First-principles data

crystal & space group & case & theory & remark & result \\
\hline
ZnCdSSe(100) & Pmn2₁, orthorhombic & 14.2 Å film & HISS & - & EA 3.76 eV \\
Nb5Te4 & I4/m & Mn substituting for Nb (7-fold site), 1 in 15 & r²SCAN & - & D(E) averaged from about 0.4 eV below to about 0.4 eV above E_F 0.473 states/eV per atom; spin polarization near the Fermi level -6.86 %; net magnetic moment of the simulation cell (spin only) 3.292 Bohr magnetons; maximum spin magnetic moment on a single atom 4.126 Bohr magnetons \\
ScHfN2 & R-3m & (11-20) surface, 6.3 Å film & r²SCAN+SOC & doubtful: it includes the strain energy of another functional's geometry & surface energy σ 3.11 J m-2 \\
CuIn3 & P21/m & (010) surface, 11.8 Å film & HSEsol & doubtful: it includes the strain energy of another functional's geometry & surface energy σ 0.81 J m-2 \\
MgCd2Sn3O6 & P1 & S substituting for O (next to 2 Cd and 2 Sn), 1 in 12 & HSE06+D3(BJ) & - & calculated largest energy gap near the Fermi level 2.560 eV; calculated E_LUMO − E_HOMO 2.560 eV \\
Ga₆InP₃Sb₄ & Cm, monoclinic & - & OFR2 & - & calculated E_LUMO − E_HOMO 0.000 eV \\
Al₂AuPdCa₂Ge₂ & Pm, monoclinic & - & PET-MAD-S 1.6 (machine-learned potential) & - & average volume per atom 21.2 A^3/atom \\
intermetallic TaNb₂Co₉ & R3̄m, rhombohedral & - & MACE-MPA-0 (machine-learned potential) & - & K_0 232 GPa \\
rock-salt lanthanum monosulfide & Fm3̄m, cubic & neutral interstitial H atom, 32-atom cell & GGA-PBEsol & - & D(E) averaged from about 0.4 eV below to about 0.4 eV above E_F 0.511 states/eV per atom \\
manganese tungsten iron boride (Mn₃WFe₂B₄) & Amm2, orthorhombic & - & GGA-PBEsol & - & mass density 9.289 g/cm3; average nearest-neighbor distance ⟨d_NN⟩ 2.030 Å; a-axis lattice constant 3.041 Å; length of lattice vector b 7.653 Å; lattice parameter c 7.736 Å; average bond length from Mn to its 6 closest atoms 2.193 Å \\
magnesium oxide & - & Se-on-Mg substitution, 1 in 27 & r²SCAN & - & net magnetic moment of the simulation cell (spin only) 2 Bohr magnetons; maximum spin magnetic moment on a single atom 0.690 Bohr magnetons \\
titanium platinum sulfide (TiPtS₄) & P3̄m1, trigonal & N-on-S substitution (next to 3 Ti), 1 in 16 & rev-vdW-DF2 & - & D(E) averaged from about 0.4 eV below to about 0.4 eV above E_F 0.169 states/eV per atom \\
HgSbTeI & Cm, monoclinic & - & TASK & - & calculated E_gap 1.58 eV \\
manganese germanide (MnGe₂) & I4/mcm, tetragonal & - & GGA-PBEsol & - & E_f -0.13 eV per atom \\
intermetallic Mg₂Y₃ & P4/mmm, tetragonal & - & PET-MAD-S 1.6 (machine-learned potential) & - & arithmetic mean of the Voigt and Reuss shear moduli 23.06 GPa; Young's modulus E in the Hill approximation 57.88 GPa; elastic stiffness constant C11 56.79 GPa; elastic stiffness constant C12 28.45 GPa; elastic stiffness constant C13 33.55 GPa; elastic stiffness constant C33 49.63 GPa \\
In2AlPAs2 & Pm & - & r²SCAN+rVV10 & - & median optical transition energy 4.327 eV \\
Al₆NAsSb₄ & C2, monoclinic & neutral N self-interstitial, 36-atom cell, from the pure elements & r²SCAN & doubtful & energy of formation -0.64 eV \\
tantalum tin sulfide (TaSn₃S₈) & C2/m, monoclinic & isolated sheet, 2 layers & DFT-LDA & - & D(E) averaged from about 0.2 eV below to about 0.2 eV above E_F 0.150 states/eV per atom \\
Hf3Si2 & P4/mbm & (100) surface, 14.0 Å film & GGA-PBEsol & - & surface energy σ 2.59 J m-2 \\
intermetallic W₄Ru₆NiPt & P1, triclinic & - & MACE-MPA-0 (machine-learned potential) & - & K_0 258 GPa \\
intermetallic MnAu₁₂Cu₃ & P4/mmm, tetragonal & neutral Au on the Cu site (site 2 of 2), 32-atom cell, from the pure elements & PET-OMat-S (machine-learned potential) & - & energy of formation 0.18 eV \\
Sc2FeC2 & C2/m & (001) surface, 10.8 Å film & r²SCAN+rVV10 & - & D(E) averaged from about 0.2 eV below to about 0.2 eV above E_F 0.477 states/eV per atom; spin polarization near the Fermi level 2.07 %; maximum spin magnetic moment on a single atom 1.694 Bohr magnetons \\
gallium vanadium oxide (Ga₂V₂O₇) & C2/m, monoclinic & (010)-oriented surface, 4.3 Å film & r²SCAN+rVV10 & - & surface energy σ 1.32 J m-2 \\
AlAsSiS & - & isolated sheet & HSE & - & calculated largest energy gap near the Fermi level 2.431 eV; calculated E_LUMO − E_HOMO 2.431 eV \\